First-principles data

Q: What does r²SCAN give for As_Si at the TiSi(111)/Si(001) interface (0.56 x 10^14 cm^-2) (remark: an idealized interface; this method failed its lab check)?
A: The segregation energy from bulk Si is -0.86 eV, the energy to transfer the dopant from the TiSi interior to the interface is -0.63 eV and the Schottky barrier height change for electrons relative to the clean interface is 0.00 eV.

Q: What does r2SCAN+rVV10 give for a film of cubic ZrIr₃(111) on trigonal Se(101̄0)?
A: The smallest cross-interface atomic separation is 2.36 Å and the interface dipole barrier is -0.47 eV.

Q: What does r2SCAN+rVV10 with HSE06 band edges give for the monoclinic CoGe(100)/cubic InP(110) interface (remark: this method failed a lab check: a barrier's change between two metals on one substrate)?
A: The n-type Schottky barrier is 0.28 eV and the p-type Schottky barrier is 1.10 eV.

Task: estimate the HSE06 + spin-orbit coupling result for the Mg₀.₃₁₂₅Cd₀.₁₂₅Zn₀.₅₆₂₅O/Cd₀.₂₅Zn₀.₇₅O heterojunction grown on ZnO(0001).
Answer: CBM of Cd₀.₂₅Zn₀.₇₅O relative to Mg₀.₃₁₂₅Cd₀.₁₂₅Zn₀.₅₆₂₅O -0.676 eV, computed bandgap of Mg₀.₃₁₂₅Cd₀.₁₂₅Zn₀.₅₆₂₅O 2.692 eV and computed bandgap of Cd₀.₂₅Zn₀.₇₅O 1.862 eV

Q: What does r2SCAN+rVV10 give for TaN-terminated Ta₂N(112̄1) (ε-Fe2N type) covered by Sn(100)?
A: The work of separation (WoS) is 2.36 J/m^2, the contact angle is 0 ° and the separation between the metal and substrate slabs is 2.32 Å.

Q: What does r2SCAN+rVV10 with HSE06 band edges give for I41/amd TiO2(112) on F-43m AlAs(110)?
A: The VBM of TiO₂ relative to AlAs is -3.13 eV and the CBM of TiO₂ relative to AlAs is -1.52 eV.

Task: estimate the r2SCAN+rVV10 result for a film of orthorhombic CuSe₂(101) on orthorhombic RuAs₂(101) (remark: this method failed a lab check: work of separation).
Answer: work of interfacial separation 1.66 J/m^2

Q: What does r2SCAN+rVV10 give for F-43m NiMnSb(110) on Cm ScAl3N4(010) [wurtzite (11-20)]?
A: The smallest cross-interface atomic separation is 1.92 Å and the interface dipole barrier is 1.03 eV.